First-principles data

crystal & symmetry & system & functional & ¹³C Fermi contact term a [MHz] & ¹³C anisotropic hyperfine parameter b (A∥ = a + 2b) [MHz] & net spin within the atom's Voronoi cell [electrons] \\
\hline
4H-SiC & - & complex formed by Si-site vanadium and C-site P, 4H polytype, charge 0, spin 1, on the quasi-cubic site of C and the quasi-cubic site of Si, about C3v symmetry, nucleus: C with 3 Si at 1.84 Å and 1 V at 1.99 Å, 1.99 Å from the atom with the most spin, mean of 3 alike & PBEsol on HSE06 geometries & -8.32 & 1.66 & 0.021 \\
cubic C & #227 & substitutional Mn, charge 0, spin 1/2, about D2d symmetry, nucleus: C with 4 C at 1.54 to 1.55 Å, 2.96 Å from the atom with the most spin, mean of 8 alike & PBEsol on HSE06 geometries & -1.19 & 0.78 & -0.001 \\